Computed values

crystal & symmetry & functional & photon-energy span of the optically clear window above the lowest-lying plasmon mode [eV] & hyperbolic window width ΔE [eV] & CIELAB chroma & lightness in CIE L*a*b* colour space & CIELAB red–green component & b* color value (+ yellow, − blue) \\
\hline
Ta$_2$RbO$_2$Cl$_4$ & Pmm2 & r²SCAN+rVV10 & 2.46 & 1.68 & 39 & 43 & 39 & -1 \\
K$_6$HCl$_3$ & R3m & r2SCAN & 3.18 & 0.43 & 82 & 51 & 21 & 79 \\
NaTe & P6$_3$/mmc & r²SCAN+rVV10 & 0.71 & 3.02 & 1 & 69 & 0.00 & -1 \\